Computed values

According to r2SCAN, Ga1 P1 S3 Se1 (space group P1) (T/K = 300) has an a-axis lattice thermal conductivity of a single 100 nm grain of 3.0 W m-1 K-1, an intragranular κ_lat along the b axis (grain size 100 nm) of 3.1 W m-1 K-1 and a lattice contribution to the thermal conductivity along c within one grain of size 100 nm of 3.4 W m-1 K-1.